Calculated properties

With PET-OMat-S (machine-learned potential), we obtain for NaCaLuH6 (space group P-6) (-0.5% biaxial strain in the (0001) plane) an energy relative to the unstrained cell of 0.193 meV/atom and a mean in-plane stress, positive in tension of -0.568 GPa.
Calculations on CoCrO3 (space group R-3) with GGA-PBEsol (remark: doubtful: the gap is so narrow that the bands may be inverted) yield a hole mass (harmonic mean over directions) of 4.151 m_e.
Calculations on In3SbSe2 (space group I4/mmm) with MACE-MPA-0 (machine-learned potential) yield a bulk modulus of 40 GPa.
With SCAN, we obtain for InSbGeTe4 (space group R3m) (remark: doubtful: it includes the strain energy of another functional's geometry) a formation energy of -0.15 eV per atom.